First-principles data

r²SCAN predicts that delta-Al3Pd2 [P-3m1, #164] has a DOS near EF (about ±0.2 eV) of 0.212 states/eV per atom.